Q: What does HISS give for an Al-on-Ti substitution (AlTi) in tetragonal strontium titanium oxide [No. 140] (spin magnetic moments of 2 and 1 μB in charge states +1 and 0, respectively) (remark: one charge is never the lowest (negative U); depends on the cell's size; may include a distortion of the host itself; such values missed their lab check)?
A: The effective vibrational energy ħΩ of the charge +1 state along the +1/0 configuration coordinate is 37 meV, the energy released on relaxing charge state 0 from the equilibrium geometry of charge state +1 to its own is 1.44 eV, the mean number of phonons emitted (Huang–Rhys factor) on relaxing in charge state 0 from the charge +1 geometry is 33, the effective vibrational energy ħΩ of the charge 0 state along the +1/0 configuration coordinate is 38 meV and the emission linewidth at 0 K for electron capture by the +1 charge state is 0.59 eV.